ClO2F7 (C2) | BSE on r2SCAN | oxygen K-edge XANES linear dichroic signal 10.897 Mb | BSE depth of the lowest-energy O K-edge XAS peak below the CBM 7.5 eV